Simulation summary

DFT (r2SCAN) predicts that Sc3Ru2Ga (No. 123) (+1% (001) biaxial strain) has a strain normal to the (001) plane of -0.994 %.

DFT (r2SCAN) gives InGaBi2 (No. 122) (+3.6% (001) biaxial strain) a strain normal to the (001) plane of -4.010 %.

DFT (r2SCAN) predicts that SrCa4Ag5 (No. 123) (-1% (001) biaxial strain) has a strain normal to the (001) plane of 0.707 %.

DFT (r2SCAN) gives Ta3Cr2 (I4/mmm) (+3.6% biaxial strain in the (001) plane) a strain normal to the (001) plane of -3.031 %.

DFT (PBEsol) predicts that Ni12In2AlGa (No. 139) (-0.8% (001) biaxial strain) has a strain normal to the (001) plane of 1.087 %.

DFT (r2SCAN) predicts that MoNi5Al4 (No. 123) (+1.5% (001) biaxial strain) has a strain normal to the (001) plane of -2.044 %.

DFT (r2SCAN) gives Pb3CdSSe3 (No. 99) (+1% (001) biaxial strain) a strain normal to the (001) plane of -0.294 %.

DFT (PBEsol) gives Gd2AgZn (No. 123) (-2% (001) biaxial strain) a strain normal to the (001) plane of 2.655 %.

rev-vdW-DF2 gives Fe4STe3 (No. 99) (+1.5% (001) biaxial strain) a strain normal to the (001) plane of -1.077 %.

DFT (PBEsol) gives CoPt2 (No. 139) (+1% (001) biaxial strain) a strain normal to the (001) plane of -1.099 %.

DFT (r2SCAN) gives Cr3Rh4 (I4/mmm) (+1.5% biaxial strain in the (001) plane) a strain normal to the (001) plane of -1.487 %.

DFT (r2SCAN) predicts that Ti3AuIn2 (No. 123) (+3% (001) biaxial strain) has a strain normal to the (001) plane of -3.299 %.

hybrid DFT (HSE06) gives CuAlTe2 (I-42d) (+1.5% biaxial strain in the (001) plane) a strain normal to the (001) plane of -1.672 %.

DFT (PBEsol) predicts that MgRhCo2C (P4/mmm) (+0.75% biaxial strain in the (001) plane) has a strain normal to the (001) plane of -0.356 %.

DFT (r2SCAN) predicts that Ba2NiPtRu2Ge4 (P-4m2) (+1.5% biaxial strain in the (001) plane) has a strain normal to the (001) plane of -2.294 %.

DFT (r2SCAN) gives RuCuAl4 (P4/mmm) (+0.75% biaxial strain in the (001) plane) a strain normal to the (001) plane of -0.745 %.

DFT (r2SCAN) gives W3MoCu2Al10 (No. 123) (+0.5% (001) biaxial strain) a strain normal to the (001) plane of -0.220 %.

DFT (PBEsol) predicts that TiFe3Al2 (No. 123) (-1.2% (001) biaxial strain) has a strain normal to the (001) plane of 1.089 %.

DFT (PBEsol) predicts that Mn8Co10NiPd (No. 139) (-2.4% (001) biaxial strain) has a strain normal to the (001) plane of 3.135 %.

DFT (PBEsol) gives UCuP2 (No. 139) (+3% (001) biaxial strain) a strain normal to the (001) plane of -3.851 %.

DFT (r2SCAN) gives Zr6RuRh (I4/mmm) (-2.4% biaxial strain in the (001) plane) a strain normal to the (001) plane of 2.990 %.

hybrid DFT (HSE06) predicts that germanium diselenide (No. 122) (+2.4% (001) biaxial strain) has a strain normal to the (001) plane of -2.365 %.

DFT (r2SCAN) gives Nb3Au2 (No. 139) (-0.5% (001) biaxial strain) a strain normal to the (001) plane of 0.496 %.

DFT (r2SCAN) gives La5PSb4 (I4/mmm) (+1.2% biaxial strain in the (001) plane) a strain normal to the (001) plane of -0.324 %.

DFT (PBEsol) predicts that YUO4 (No. 123) (+0.8% (001) biaxial strain) has a strain normal to the (001) plane of -0.404 %.

DFT (r2SCAN) gives RhPt5 (P4/mmm) (+1.5% biaxial strain in the (001) plane) a strain normal to the (001) plane of -2.026 %.

DFT (PBEsol) predicts that CdSn4Se5 (No. 87) (-1.5% (001) biaxial strain) has a strain normal to the (001) plane of 0.485 %.

r²SCAN+D3(BJ) predicts that Ta2Se (No. 129) (-3% (001) biaxial strain) has a strain normal to the (001) plane of 3.089 %.

DFT (r2SCAN) gives TaNbCo3Al3 (No. 99) (-1% (001) biaxial strain) a strain normal to the (001) plane of 1.238 %.

DFT (r2SCAN) gives CaNi2As2 (No. 129) (-1.5% (001) biaxial strain) a strain normal to the (001) plane of 1.487 %.

DFT (r2SCAN) predicts that Pb4HgTe5 (No. 139) (-1% (001) biaxial strain) has a strain normal to the (001) plane of 0.343 %.

DFT (PBEsol) predicts that MnPt3 (No. 123) (+2.4% (001) biaxial strain) has a strain normal to the (001) plane of -2.654 %.